First-principles data

| crystal | case | functional | remark | result |
|---|---|---|---|---|
| isolated slab with 12 metal-atom layers built from bulk ferroelectric Pca21 Hf0.5Zr0.5O2 in the (001) orientation | polar axis c, Hf and Zr in alternate planes, with 1 × (F⁻ added on the positive face and O replaced by F on the negative face) per 26 Å² cell | r2SCAN+rVV10 | not checked against measurements | average net cation charge from Bader analysis in cation layer 7, counted from the face with positive bound charge 2.67 e; average net cation charge from Bader analysis in cation layer 8, counted from the face with positive bound charge 2.67 e; average net cation charge from Bader analysis in cation layer 9, counted from the face with positive bound charge 2.67 e; average net cation charge from Bader analysis in cation layer 10, counted from the face with positive bound charge 2.67 e; average net cation charge from Bader analysis in cation layer 11, counted from the face with positive bound charge 2.67 e; average net cation charge from Bader analysis in cation layer 12, counted from the face with positive bound charge 2.64 e |
| isolated slab with 8 metal-atom layers built from bulk ferroelectric Pca21 ZrO2 in the (011) orientation | polar axis c, with 4 H2O taken up on each face and 1 × (H⁺ taken off on the positive face and H⁺ added on the negative face) per 38 Å² cell | r2SCAN+rVV10 | not checked against measurements | average net cation charge from Bader analysis in cation layer 7, counted from the face with positive bound charge 2.68 e; average net cation charge from Bader analysis in cation layer 8, counted from the face with positive bound charge 2.68 e |